Rh-Pt compound RhPt3 (P4/mmm, tetragonal) / RPA@r2SCAN / formation energy 0.0 eV/atom
Sn4Pb2Se5Te (P3m1, trigonal) / DFT-LDA / formation energy -0.4 eV/atom
Mg2Si2PAs3 (C2) / SevenNet-l3i5 (machine-learned potential) / formation energy -0.3 eV/atom
Sc6N3S2O (C2/m, monoclinic) / HSE06 hybrid DFT / formation energy -2.2 eV/atom
ordered W0.5Mo0.5C (P-6, hexagonal) / HSE06 hybrid DFT / formation energy 0.1 eV/atom
In3Ba3Ge2SbO14 (P321, trigonal) / DFT (PBEsol) / formation energy -2.1 eV/atom
GeSi8C (R3m, rhombohedral) / MACE-MPA-0 (machine-learned potential) / formation energy 0.2 eV/atom
scandium indium nitride Sc5InN6 (Pmmm, orthorhombic) / AM05 (remark: doubtful: it includes the strain energy of another functional's geometry) / formation energy -1.8 eV/atom
WLaBaNaO6 (F-43m, cubic) / HSE06 hybrid DFT / formation energy -2.7 eV/atom
InGaSc2N4 (R3m) / DFT (PBEsol) / formation energy -0.9 eV/atom
scandium tantalum oxide ScTaO4 (C2/m, monoclinic) / optB86b-vdW (remark: doubtful: it includes the strain energy of another functional's geometry) / formation energy -3.4 eV/atom
lithium zinc gallium selenide LiZn2GaSe4 (I-42m, tetragonal) / HSE06 hybrid DFT / formation energy -1.0 eV/atom